According to RPBE//r2SCAN+rVV10, the reaction Hf(HCOO)2* + 2 Cl* → Hf vacancy + HfCl2(HCOO)2(g) at a top Hf atom (originally bonded to 4 O and 3 Cl) on chlorinated m-HfO2(-111) with 9.2 Cl/nm² (lateral cell area of 1.31 nm²) (remark: not checked against measurements; includes the strain of a crowded layer; may include a rearrangement of the surface) has a desorption energy of the etch product of 0.24 eV.

At the B2GP-PLYP-D3(BJ)//ωB97X-D3(BJ) level, the gas-phase dissociative electron attachment e⁻ + Mo(O)MeCl → MoOCl⁻ + CH3 (remark: not checked against measurements; a ground state's spin is unsure) shows a thermochemical threshold energy at 0 K of 1.35 eV.

At the B2GP-PLYP-D3(BJ)//ωB97X-D3(BJ) level, the gas-phase dissociative ionization e⁻ + PH2(tBu) → PH(tBu) + H⁺ + 2 e⁻ (remark: not checked against measurements) shows a thermochemical threshold energy at 0 K of 16.94 eV.

At the scalar-relativistic r2SCAN level, an isolated pair of neutral Zr and La atoms (lowest electronic state found, classical scattering by the repulsive part of the potential, by centre-of-mass energy) (remark: not checked against measurements) shows a momentum-transfer cross section (at 100 eV) of 5.51 Å², a momentum-transfer cross section (at 300 eV) of 3.52 Å², a momentum-transfer cross section (at 1000 eV) of 1.92 Å² and a momentum-transfer cross section (at 3000 eV) of 1.04 Å².